the aqueous cleavage of the Si-Si bond of SiF-Si at a corner of a ten-atom cage cut from silicon and capped with H, as on a (111) face (a cluster model of silicon) by NH2O⁻, 3 further explicit waters, etchant at 1 mol/L, associative path | ωB97M-V/C-PCM//B3LYP-D4 (remark: this method missed its lab check) | maximum Gibbs energy rise from the reactants or any minimum to a later transition state at 25 °C: 42.2 kJ/mol | common logarithm of the transition-state theory (TST) rate per bond per second in 1 molar etchant at 25 °C: 5.4
the gas-phase protolysis Ru(NH2)2F3 + NH3 → Ru(NH2)3F2 + HF | PW6B95-D3(BJ)//ωB97X-D3(BJ) (remark: the same calculation in ωB97M-V missed its lab check on transition metals' reaction enthalpies) | enthalpy of reaction at 298 K: -1.3 kJ/mol
gaseous MnCp(CO)(N2)⁺, sextet, cation of: carbonyl(cyclopentadienyl)(dinitrogen)manganese | ωB97X-D3(BJ) (remark: a ground state's spin is unsure) | center-to-ligand d$_{min}$(Mn–C): 2.261 Å | maximum Mn–C distance (central atom to ligand): 2.297 Å | Mn(center)–N(ligand) distance: 2.421 Å | θ(C-Mn-Cp): 147 ° | θ(C–Mn–N): 90 ° | angle at Mn between the Cp ring center and N: 123 °
monolayer ZrS2 on a polar monolayer of CuGaP2Se6, √3×√3 on 1×1 cells, rotated by 30°, the polar layer strained to fit, the polar layer's dipole towards ZrS2, which lies on its side with the Cu | rev-vdW-DF2 with spin-orbit coupling (remark: not checked against measurements) | theoretical E$_g$: 0.19 eV
α-cristobalite SiO$_2$(101) terminated by 4.9 non-geminal single silanol groups per nm², reaction O-SbCl2* + Te(SiMe3)2 → O-SbCl(Te(SiMe3))* + SiMe3Cl (ligand swap with a co-reactant; following O-H* + SbCl3 → O-SbCl2* + HCl; the grafted Sb is bonded to one O of the surface), lateral cell area of 1.63 nm² | transition-state theory on r2SCAN+rVV10 (remark: not checked against measurements) | log10 of the rate coefficient in s⁻¹ for crossing the barrier out of the adsorbed state at 100 °C: -0.9 | log10 of the rate coefficient in s⁻¹ for crossing the barrier out of the adsorbed state at 200 °C: 1.8 | log10 of the rate coefficient in s⁻¹ for crossing the barrier out of the adsorbed state at 300 °C: 3.5 | log10 of the rate coefficient in s⁻¹ for crossing the barrier out of the adsorbed state at 400 °C: 4.7
a-InGaO (In:Ga = 1:1), Ga atom (bonded to 5 O; to 4 O without the defect; 3.51 Å from the defect) at an O vacancy (charge 0; the missing O was bonded to 1 In and 2 Ga; nearest metals In at 1.3 Å, Ga at 1.6 Å, In at 3.5 Å, Ga at 3.5 Å and Ga at 3.5 Å) | DFT (r2SCAN) (remark: such values missed their lab check; a learned potential made the glass; includes a lasting rearrangement of the glass) | ⁷¹Ga quadrupolar coupling constant C_Q: -19.9 MHz | EFG asymmetry parameter η: 0.64
hexagonal hafnium (Hf) in P6$_3$/mmc, arsenic on a hafnium site at an I2-type (0001) stacking fault | RPBE on r2SCAN geometries (remark: not checked against measurements) | segregation energy at the site closest to the fault plane (negative = bound): -0.431 eV
surface reaction SiH$_2$I$_2$* → SiHI$_2$* + H* on silicon-terminated TaSi$_2$(10-12) precovered with 7.9 CH$_3$O/nm², lateral cell area: 1.53 nm² | harmonic transition-state theory on RPBE//rev-vdW-DF2 (remark: the layer has a lower arrangement that the search missed; the surface itself rearranges; counts from the reactant's rearranged layer; the top may be too high, as its layer is in a higher form than the reactant's; the search may have missed a lower arrangement of the layer; may include a further rebuilding of the surface) | log10 of the reactive sticking coefficient at 300 °C, neglecting site blocking by the layer: -30.0